First-principles data

At the PET-OMAD-S (machine-learned potential) level, sulfur replacing arsenic (S_As) in In₄PAsSb₂ (space group Amm2) (substitution level 1/4) shows a ΔE_sub of -0.55 eV.
At the HSE06 level, the (001) surface of MgS2 (space group Pa-3) (6.1 Å film) shows a mean NN distance of 2.230 Å, a slab thickness between the outermost nuclei of 4.394 Å and a minimum atomic pair distance r_min of 2.086 Å.
At the optB88-vdW level, iron replacing manganese (Fe_Mn) in Sr₂MnS₂F₂ (space group P4̄m2) (substitution level 1/4) shows a net spin magnetic moment per cell of 1 Bohr magnetons and a maximum spin magnetic moment on a single atom of 4.043 Bohr magnetons.
At the HSE06+D3 level, a two-dimensional crystal of Al₂S₂Se (space group C2/m) (4-layer slab) shows an electron affinity (EA) of 3.42 eV.
According to PBEsol, In substituting for Ag in AgCuAu2Sn2 (space group C2/m) (1 in 6) has an average DOS within approximately ±0.4 eV of the Fermi level of 0.321 states/eV per atom.
According to r2SCAN, antimony replacing tellurium (Sb_Te) (site 5 of 7) in Mg₂Hg₃Zn₂Te₇ (space group Cm) (x_Sb = 14.3%) has a lattice parameter a of 19.93 Å, a b-axis length of 4.444 Å, a unit-cell parameter c of 11.14 Å, an average distance from the dopant site to its 4 nearest neighbors of 2.753 Å and a relative change in volume per atom of -0.436 %.
At the r2SCAN level, Sr₄Mg₄Ga₃Sn (space group Pm) shows an enthalpy of formation of -0.43 eV per atom.
According to LDA, MoPtNi₂(100) surface (space group I4/mmm) (d_slab = 5.6 Å) (remark: doubtful: it includes the strain energy of another functional's geometry) has a specific surface energy of 3.18 J m⁻².
According to r2SCAN+D3(BJ)-ATM, a neutral vacant barium site (Va_Ba) in Ba₂GaNbO₆ (space group P4/mmm) (pure-element reservoirs, 30-atom supercell) (remark: doubtful: it includes the strain energy of another functional's geometry) has a formation enthalpy of 9.66 eV.
At the LDA level, ordered Si₀.₅Ge₀.₅(001) surface (space group Pmma) (H-terminated 16.6 Å slab) shows an electron affinity (EA) of 3.97 eV.
According to r2SCAN+rVV10, LuAu3 (space group Pmmn) has a volume of 18.7 Å³/atom.
According to r2SCAN, neutral antisite niobium on the zirconium sublattice (Nb_Zr) (next to 3 C and 3 N) in Zr₄NbCN₄ (space group R3̄m) (30-atom simulation cell) has an average DOS within approximately ±0.4 eV of the Fermi level of 0.322 states/eV per atom.